Simulation summary

Task: estimate the r²SCAN result for Sr<sub>2</sub>NiIrIn<sub>4</sub> (No. 38) (remark: metallic, and in good metals electrons carry most of the heat).
Answer: ratio of bulk modulus to shear modulus 1.88, speed of sound (longitudinal) 3.53 km s⁻¹, transverse elastic wave velocity v<sub>t</sub> 1.97 km s⁻¹, Debye velocity 2.19 km s⁻¹, Debye temp. 227 K and minimum lattice contribution to the thermal conductivity 0.50 W/m-K